Simulation summary

F randomly substituted for Co in CoSi2 (cobalt disilicide) (#225) (defect-to-lattice-site ratio 5.8:100, corresponding to 17% of the cobalt positions) was studied in PBEsol (remark: many defects may have changed form on relaxing; not fully relaxed), where its typical nearest-neighbour F–F separation equals 4.57 Å, its typical separation of F from its nearest Co neighbour equals 2.86 Å, its typical separation of F from its nearest Si neighbour equals 1.82 Å, its typical nearest-neighbour Co–Co separation equals 3.72 Å, its typical separation of Co from its nearest Si neighbour equals 2.23 Å and its typical nearest-neighbour Si–Si separation equals 2.52 Å.